Computed values

When orthorhombic La₄Ni₃Pt [Pmm2, orthorhombic] is calculated with DFT (r2SCAN), the calculated density is 8.210 g/cm³, the average nearest-neighbor distance ⟨dNN⟩ is 2.873 Å, the cell parameter a is 3.913 Å, the cell length b is 4.424 Å, the unit-cell parameter c is 10.83 Å and the average distance from Ni to its 9 nearest neighbors is 2.962 Å.
We ran DFT (r2SCAN) on the neutral V_Ga defect (4-fold site) in orthorhombic zinc gallium oxide (ZnGa₂O₄) [Imma, orthorhombic] (supercell of 28 atoms) and found that its mean outward NN displacement Δr around the defect is 0.195 Å and its greatest distance moved by any host atom is 0.206 Å.
We ran PBEsol+DMFT on the Be_Al defect (site 1 of 3) in hexagonal Al₅Mo [P6₃22, hexagonal] (on 1 of 40 sublattice sites) and found that its maximum PM-phase persistent d-shell moment is 0.078 μ_B and its largest instantaneous d-shell magnetic moment is 1.730 μ_B.
We ran mBEEF on orthorhombic GeIrTi (001) [Pnma, orthorhombic] (14.7 Å thick film) and found that its electronic density of states near the Fermi level (within about 0.2 eV) is 0.681 states/eV per atom.
When tetragonal Al₂CuPt₃ [P4/mmm, tetragonal] is calculated with DFT (r2SCAN), the volume is 14.0 Å3/atom.
When tetragonal Mg₂RhZr [P4mm, tetragonal] is calculated with DFT (r2SCAN), the volume is 19.5 Å3/atom.
When tetragonal Co₂CuPt₃ (110) [P4/mmm, tetragonal] (7.6 Å thick film) is calculated with hybrid DFT (HSE06) (remark: doubtful: it includes the strain energy of another functional's geometry), the E_surf is 1.81 J/m².
We ran DFT (r2SCAN) on the neutral V_Cd defect in orthorhombic CdPb₂Te₃ [Immm, orthorhombic] (30 atoms per supercell, pure elements as reference) and found that its E_form is 1.70 eV.
We ran DFT (r2SCAN) on the As_Bi defect in monoclinic BiO₃Y [C2/c, monoclinic] (on 1 of 8 sublattice sites) and found that its substitution energy E_sub is -0.15 eV.
When the Pb_Al defect in tetragonal AlBeGaSe₄ [I4̄, tetragonal] (on 1 of 8 sublattice sites) is calculated with DFT (r2SCAN) (remark: doubtful: the moment doesn't fit the electron count, so bands are partly filled on this k-mesh), the total spin moment ms of the cell is 0.750 μ_B and the largest atomic spin magnetic moment is 0.090 μ_B.
We ran DFT-PBEsol on tetragonal Cr₈Rh (101) [I4/mmm, tetragonal] (10.8 Å thick film) and found that its calculated band gap Eg is 0.00 eV.
When the Se_F defect in a sheet of uranium difluoride dioxide (UO₂F₂) (on 1 of 14 sublattice sites) is calculated with DFT-PBEsol, the substitution energy E_sub is 5.78 eV.
We ran optB88-vdW on a slab cut parallel to the (110) plane of GaMgRu (around 14 Å in thickness) and found that its workfunction is 4.06 eV.
When the Se_O defect (next to 3 Cd and 1 Zn) in rhombohedral ordered Cd₀.₅Zn₀.₅O [R3m, rhombohedral] (on 1 of 16 sublattice sites) is calculated with optB86b-vdW, the calculated energy of the lowest unoccupied state relative to the highest occupied state is 0.000 eV.
We ran HISS on trigonal CdCl₆InRb (112̄0) [P312, trigonal] (13.3 Å thick film) and found that its valence band maximum below the vacuum level is 8.88 eV.
When trigonal ordered Ga₀.₅Al₀.₅As (112̄0) [P3̄m1, trigonal] (7.5 Å thick film) is calculated with DFT (r2SCAN), the electronic density of states near the Fermi level (within about 0.2 eV) is 0.365 states/eV per atom.
When a neutral Ca-on-Ba antisite in BaCaN4 [C2] (24-atom cell, from the pure elements) is calculated with r2SCAN+SOC (remark: doubtful: it includes the strain energy of another functional's geometry), the E_form is 0.34 eV.
When tetragonal AgI₂Tl (101) [I4/mcm, tetragonal] (11.1 Å thick film) is calculated with DFT (r2SCAN), the valence band maximum below the vacuum level is 5.97 eV.
We ran DFT-PBEsol on tetragonal Li₂Se₄SnSr (100) [I4̄2m, tetragonal] (3.5 Å thick film) and found that its E_vac − E_CBM is 3.98 eV.
We ran hybrid DFT (HSE06) on the (111) surface of Co3Ni [Pm-3m] (8.0 Å film) and found that its calculated band gap Eg is 0.00 eV.
We ran DFT-PBEsol on tetragonal AuC₂Rb (110) [P4/mmm, tetragonal] (15.8 Å thick film) and found that its E_vac − E_CBM is 2.92 eV.
When the neutral V_Sb defect (site 4 of 4) in monoclinic SSb₂Te₂ [Cm, monoclinic] (30 atoms per supercell, pure elements as reference) is calculated with PET-OMAD-S+D3(BJ) (machine-learned potential), the E_form is 1.18 eV.
We ran DFT-PBEsol on monoclinic GaLa₂Pt [P2₁/m, monoclinic] and found that its volume is 25.6 Å3/atom.
We ran r2SCAN+D3(BJ) on the Sb_S defect in orthorhombic MoSTe [Pnma, orthorhombic] (on 1 of 8 sublattice sites) and found that its substitution energy E_sub is 2.49 eV.
When trigonal C₃HfNb₂ [P3̄m1, trigonal] is calculated with DFT (LDA) (remark: doubtful: it includes the strain energy of another functional's geometry), the E_form is -0.78 eV per atom.
When rhombohedral ordered Sc₀.₆Ga₀.₂Al₀.₂N [R3m, rhombohedral] is calculated with DFT-PBEsol, the calculated largest energy gap near the Fermi level is 0.610 eV and the calculated energy of the lowest unoccupied state relative to the highest occupied state is 0.610 eV.
When the neutral Snᵢ defect in tetragonal Au₃GeSn₄Sr₂ [P4̄m2, tetragonal] (supercell of 30 atoms) is calculated with DFT (r2SCAN) (remark: doubtful), the electronic density of states near the Fermi level (within about 0.4 eV) is 0.350 states/eV per atom.
We ran MS0 on a neutral Au-on-Mg antisite in Mg2Pd9Au [P4/mmm] (24-atom cell) and found that its electronic density of states near the Fermi level (within about 0.4 eV) is 0.878 states/eV per atom.
When trigonal CdS₃Zn₂ (101̄0) [P31m, trigonal] (17.5 Å thick film) is calculated with r2SCAN+D3(BJ)-ATM, the E_surf is 0.55 J/m².
When orthorhombic Ag₂Pd₃Sn (010) [Cmmm, orthorhombic] (6.1 Å thick film) is calculated with DFT (r2SCAN), the average nearest-neighbor distance ⟨dNN⟩ is 2.745 Å, the vertical distance between the film's topmost and bottommost nuclei is 4.417 Å and the minimum interatomic distance is 2.643 Å.
When the Al_Sn defect in monoclinic ordered Mg₁.₅Cd₀.₅SnO₄ [C2/m, monoclinic] (on 1 of 4 sublattice sites) is calculated with AK13, the total spin moment ms of the cell is 1 μ_B and the largest atomic spin magnetic moment is 0.216 μ_B.
We ran r2SCAN+SOC on the neutral V_Nb defect (site 2 of 2) in triclinic Nb₃Ta₁₀ [P1̄, triclinic] (26-site supercell, μ_Ta at the Ta-rich limit) (remark: doubtful: it includes the strain energy of another functional's geometry) and found that its E_form is 3.14 eV.